Simulation summary

1. ordered Sr0.5Ca0.5Mg2 in #186: PBEsol volume 29.0 A^3/atom
2. SnS2 in Fd-3m: PBEsol volume 23.2 A^3/atom